Task: estimate the RPBE result for the (0001) face of CaNi₃ (space group R3̄m).
Answer: adsorption energy of H by RPBE -0.58 eV